DFT results

With HSE, we obtain for TiAg [No. 51] (biaxially strained by +1.2% in the (010) plane) a frequency of the lowest Γ-point optical mode (negative values denote imaginary frequencies) of 83.64 cm-1.
With Tersoff (force field), we obtain for zinc blende Si₀.₅Ge₀.₅ (under uniaxial strain of +1.5% in the [110] direction) a frequency of the lowest Γ-point optical mode (negative values denote imaginary frequencies) of 435.0 cm-1.
With HISS, we obtain for NiInCu₂ [No. 119] a frequency of the lowest Γ-point optical mode (negative values denote imaginary frequencies) of 128.4 cm-1.
With LDA, we obtain for Ge₃SeTe₂ [No. 156] a frequency of the lowest Γ-point optical mode (negative values denote imaginary frequencies) of 63.89 cm-1.
Calculations on CuNb₂Sb₃ [No. 115] (under uniaxial strain of +0.75% in the [001] direction) with PET-MAD-S 1.6 (machine-learned potential) yield a frequency of the lowest Γ-point optical mode (negative values denote imaginary frequencies) of 87.40 cm-1.
Calculations on TaNbSi [No. 69] with r²SCAN yield a frequency of the lowest Γ-point optical mode (negative values denote imaginary frequencies) of 115.4 cm-1.
Calculations on ordered Si₂.₅Ge₁.₅C [No. 160] (under an applied pressure of 8 GPa) with GGA-PBEsol yield a frequency of the lowest Γ-point optical mode (negative values denote imaginary frequencies) of 46.94 cm-1.
Calculations on YTeBr [Pmmn] (-1% biaxial strain in the (001) plane) with LDA yield a frequency of the lowest Γ-point optical mode (negative values denote imaginary frequencies) of 49.67 cm-1.
With r²SCAN, we obtain for Cd3ZnTe4 [Amm2] (-1.5% uniaxial strain along [100]) a frequency of the lowest Γ-point optical mode (negative values denote imaginary frequencies) of 28.19 cm-1.
Calculations on HfIr₂Ga [No. 139] with GGA-PBEsol yield a frequency of the lowest Γ-point optical mode (negative values denote imaginary frequencies) of 125.0 cm-1, an e-ph resistivity at 300 K (I ∥ ab) of 38.52 micro-ohm cm, a phonon-limited resistivity along the c axis at 300 K of 3.692 micro-ohm cm, an electron-phonon coupling constant λ of 0.221 and an electronic MFP λe (T = 300 K) of 16.59 nm.
Calculations on ordered HgSi₀.₂₅Ge₀.₇₅Te [No. 156] (biaxially strained by -2.25% in the (0001) plane) with r²SCAN yield a frequency of the lowest Γ-point optical mode (negative values denote imaginary frequencies) of 35.13 cm-1.
With HSE, we obtain for TiMoInC [No. 186] a frequency of the lowest Γ-point optical mode (negative values denote imaginary frequencies) of 69.11 cm-1.
With r²SCAN, we obtain for MgScTa [No. 107] (in the unit cell of MgScZr) a frequency of the lowest Γ-point optical mode (negative values denote imaginary frequencies) of 160.9 cm-1.
Calculations on H₄GeNCl₃ [No. 146] (under an applied pressure of 0.5 GPa) with LDA yield a frequency of the lowest Γ-point optical mode (negative values denote imaginary frequencies) of 61.63 cm-1.
With HISS, we obtain for ZnWO4 [P2/c] a frequency of the lowest Γ-point optical mode (negative values denote imaginary frequencies) of 91.17 cm-1.
Calculations on TiNbMo₆ [No. 38] with PET-OMAD-S (machine-learned potential) yield a frequency of the lowest Γ-point optical mode (negative values denote imaginary frequencies) of 169.0 cm-1.
Calculations on Ga₄Al₃NP₆ [No. 160] with PET-MAD-S 1.6 (machine-learned potential) yield a frequency of the lowest Γ-point optical mode (negative values denote imaginary frequencies) of 45.89 cm-1.
With LDA, we obtain for Cs₂PdH₂ [No. 139] a frequency of the lowest Γ-point optical mode (negative values denote imaginary frequencies) of 28.36 cm-1.
With PET-OMat-S (machine-learned potential), we obtain for HfRuNiAl [No. 216] a frequency of the lowest Γ-point optical mode (negative values denote imaginary frequencies) of 172.8 cm-1.
Calculations on Heusler TaCo₂Ga (ε_biax = -3.6% in the (001) plane, all other strains zero) with PET-OMat-S (machine-learned potential) yield a frequency of the lowest Γ-point optical mode (negative values denote imaginary frequencies) of 188.8 cm-1.
Calculations on BaAu₂Sn₂ [No. 139] with r²SCAN yield a frequency of the lowest Γ-point optical mode (negative values denote imaginary frequencies) of 41.14 cm-1.
With MACE-MPA-0 (machine-learned potential), we obtain for Sc6YBiO12 [R-3] a frequency of the lowest Γ-point optical mode (negative values denote imaginary frequencies) of 35.29 cm-1.
With r2SCAN+D3(BJ), we obtain for 1T-platinum disulfide (+2.25% [11̄00]/[0001] shear strain) a frequency of the lowest Γ-point optical mode (negative values denote imaginary frequencies) of 305.6 cm-1.
With r²SCAN, we obtain for ordered Ga₀.₅Al₀.₅As₀.₅Sb₀.₅ [No. 156] a frequency of the lowest Γ-point optical mode (negative values denote imaginary frequencies) of 42.22 cm-1, a Tr(κL)/3 at 300 K of 21.08 W m-1 K-1, a κL (⊥ c, 300 K) of 24.84 W m-1 K-1, a phonon thermal conductivity along the c-axis at 300 K of 13.56 W m-1 K-1 and an isotropic average of the lattice thermal conductivity tensor at 300 K in the absence of isotopic disorder of 21.44 W m-1 K-1.
Calculations on Lu₄C₂SbAs [No. 187] with GGA-PBEsol yield a frequency of the lowest Γ-point optical mode (negative values denote imaginary frequencies) of 47.31 cm-1.
Calculations on AlP (aluminum phosphide) [No. 136] with r²SCAN yield a frequency of the lowest Γ-point optical mode (negative values denote imaginary frequencies) of 53.45 cm-1, a Tr(κL)/3 at 300 K of 53.66 W m-1 K-1, a κL (⊥ c, 300 K) of 45.71 W m-1 K-1, a phonon thermal conductivity along the c-axis at 300 K of 69.56 W m-1 K-1 and an isotropic average of the lattice thermal conductivity tensor at 300 K in the absence of isotopic disorder of 53.66 W m-1 K-1. As measured, AlP (F-43m) has a thermal conductivity of 0.9 W/(cm K) (300 K). As measured, AlP (sphalerite, F-43m) has a thermal conductivity of 92 W/(m K) (300 K). As measured, AlP (zincblende, F-43m) has a thermal conductivity of 90 W/(m K) (298 K).
Calculations on rutile lead dioxide (biaxially strained by +1.5% in the (110) plane) with LDA yield a frequency of the lowest Γ-point optical mode (negative values denote imaginary frequencies) of 51.22 cm-1.
Calculations on GeSb2S4 [R-3m] (-3% biaxial strain in the (0001) plane) with LDA yield a frequency of the lowest Γ-point optical mode (negative values denote imaginary frequencies) of 49.11 cm-1.
Calculations on BaZn₃In [No. 107] with SevenNet-l3i5 (machine-learned potential) yield a frequency of the lowest Γ-point optical mode (negative values denote imaginary frequencies) of 22.66 cm-1.
With r²SCAN, we obtain for GaAlN2 [Pmmn] a frequency of the lowest Γ-point optical mode (negative values denote imaginary frequencies) of 169.4 cm-1, a Tr(κL)/3 at 300 K of 19.59 W m-1 K-1 and an isotropic average of the lattice thermal conductivity tensor at 300 K in the absence of isotopic disorder of 19.71 W m-1 K-1.
With GGA-PBEsol, we obtain for stannite Cu₂HgGeS₄ [No. 121] (ε_biax = +1% in the (110) plane, all other strains zero) a frequency of the lowest Γ-point optical mode (negative values denote imaginary frequencies) of 45.79 cm-1.
With GGA-PBEsol, we obtain for CsMgI3 [P63/mmc] a frequency of the lowest Γ-point optical mode (negative values denote imaginary frequencies) of 16.60 cm-1.